First-principles data

Formula; System; Functional; Remark; Share of the named motion in the band [%]
hydroxylated (101) face of α-cristobalite SiO2 with 4.9 OH nm⁻² present as single silanols; "band of the rock of CH3 bonded to N (the 3rd highest in wavenumber of 3 such; 2 modes per cell) at the reacting site after the step O-H* + Mo(NtBu)2(NMe2)2 → O-Mo(NtBu)2(NMe2)* + HNMe2, 1.6 nm² surface cell"; r2SCAN+rVV10; the product may have lower forms; 64
(2×1) Si(001) with H termination everywhere else; band of the rock of GeH3 bonded to Ge (2 modes per cell) at the reacting site after the step Ge2H6(g) → Ge2H5* + H* (at the two atoms of one dimer (bare Si and bare Ge)), 2.4 nm² surface cell; r2SCAN+rVV10; the product may have lower forms; 78
Mo(110) (clean); "band of the rock of CH3 bonded to Si (mixed with the rock of CH3 bonded to Mo and Si; the lower in wavenumber of 2 such; one mode per cell) at the reacting site before the step F* + SiMe3* → SiMe3F (earlier: SiMe3F dissociates at its bond to F), 1.1 nm² surface cell"; r2SCAN+rVV10; -; 64
bare Ru(0001); "band of the skeletal bend at N bonded to two C, Ru and Ta (mixed with the Ta-N stretch of N bonded to two C, Ru and Ta; rock of CH3 bonded to N; the higher in wavenumber of 2 such; 2 modes per cell) at the reacting site after the step Ta(NMe2)5 → Ta(NMe2)4* + NMe2*, 1.0 nm² cell"; r2SCAN+rVV10; the product may have lower forms; 39
β-Si3N4(0001) with 6.0 NH2 and 6.0 NH per nm²; "band of the wag of NH2 bonded to Si (mixed with the bend of NH bonded to two Si; one mode per cell) at the reacting site after the step Ru(chd)(CO)3 → Ru(chd)(CO)2* + CO (chd = 1,3-cyclohexadiene), 1.5 nm² cell"; r2SCAN+rVV10; "the product may have lower forms; less sure, as it couples to atoms that were held"; 35
InGaZnO4 (amorphous, surface OH: 6.9 nm⁻²); "band of the bend of OH bonded to Ga and In (the lower in wavenumber of 2 such; one mode per cell) at the reacting site after the step O-SiH2(NHtBu)* + H2O → O-SiH2(OH)* + tBuNH2 (earlier: SiH2(NHtBu)2 binds at O-H and loses NHtBu as tBuNH2), 1.2 nm² surface cell"; r2SCAN+rVV10; "one small patch, and a learned potential made the glass; the product may have lower forms"; 79
hydroxylated monoclinic HfO2(-111), with 2.3 terminal OH and 2.3 bridging OH per nm²; "band of the bend of CH bonded to two C (mixed with the C-C stretch of CH bonded to two C; the 2nd highest in wavenumber of 9 such; one mode per cell) at the reacting site after the step OH* + aniline → NHPh* + H2O, 1.3 nm² cell"; r2SCAN+rVV10; the product may have lower forms; 55